Q: What does TASK give for AsBrZn2 (I-42d, #122)?
A: The hole mass (harmonic mean over directions) is 0.766 m_e.

Task: estimate the mBEEF result for AcK2SbTe4 (P2/m, #10).
Answer: hole mass (harmonic mean over directions) 0.707 m_e

Task: estimate the PBEsol result for LaSe6Y3 (Fdd2, #43).
Answer: hole mass (harmonic mean over directions) 0.531 m_e, shear modulus (Hill average) 23.62 GPa, Young's modulus (Hill average) 59.27 GPa, highest zone-centre vibration of the computed cell 225.1 cm⁻¹, energy of mixing from La2Se3 and Y2Se3 in the Fddd structure 17.34 meV/atom and Poisson's ratio (Hill average) 0.255

Q: What does r²SCAN+rVV10 give for KRbLaYTeS3 (Pm)?
A: The hole mass (harmonic mean over directions) is 0.553 m_e and the energy of mixing from KRbLaYTe4 and KRbLaYS4 in the P2/m structure is 17.60 meV/atom.

Q: What does PBEsol give for CGa4O4 (I-4, #82) (remark: doubtful)?
A: The hole mass (harmonic mean over directions) is 0.969 m_e.

Q: What does rev-vdW-DF2 give for Cs2Rb2TeHI (Imm2)?
A: The hole mass (harmonic mean over directions) is 0.975 m_e, the shear modulus (Hill average) is 5.83 GPa, the Young's modulus (Hill average) is 15.13 GPa, the highest zone-centre vibration of the computed cell is 713.0 cm⁻¹, the Poisson's ratio (Hill average) is 0.297 and the longitudinal speed of sound in a polycrystal is 2.326 km/s.

Q: What does TASK give for Ba2CuFO2 (R-3m, #166) (remark: doubtful)?
A: The hole mass (harmonic mean over directions) is 7.137 m_e.

Q: What does PBEsol give for As2Li4Sr (R-3m, #166)?
A: The hole mass (harmonic mean over directions) is 0.339 m_e, the shear modulus (Hill average) is 33.88 GPa, the Young's modulus (Hill average) is 79.05 GPa, the elastic constant C11 is 97.09 GPa and the elastic constant C12 is 16.62 GPa.